Computed values

r2SCAN+rVV10 gives a free-standing (001) slab of polar orthorhombic (Pca21) ZrO2 with 6 cation layers ([001] polar axis, chlorine replacing oxygen 2 for 1, 1 O replaced per 27 Å² on each face, face polarity from the unrelaxed cut) (remark: not checked against measurements; the film left that phase as it relaxed, and what it became depends on the search) an excess stress per face along the cell's 5.06 Å edge (positive if tensile) of -5.22 N/m, an excess stress per face perpendicular to the cell's 5.06 Å edge (positive if tensile) of -2.04 N/m and a magnitude of the shear excess stress per face along the cell's 5.06 Å edge of 1.44 N/m.